monoclinic HfO₂(001) (aminated, bridging NH₂: 3.8 nm⁻², bridging OH: 3.8 nm⁻²), reaction O-H* + SiMe3(NMe2) → O-SiMe3* + HNMe2 (SiMe3(NMe2) = (dimethylamino)trimethylsilane), lateral cell area 1.06 nm², under 10 Pa of gas | transition-state theory on r2SCAN+rVV10 (remark: this method missed its lab check on sticking probabilities; an approximate top, which may be no true saddle; the slab has a lower form; with estimated vibrations) | base-10 logarithm of the per-site net rate in s⁻¹ at 150 °C, assuming no competing reactions -19.0 | base-10 logarithm of the per-site net rate in s⁻¹ at 250 °C, assuming no competing reactions -16.0 | base-10 logarithm of the per-site net rate in s⁻¹ at 350 °C, assuming no competing reactions -14.0 | base-10 logarithm of the per-site net rate in s⁻¹ at 450 °C, assuming no competing reactions -12.5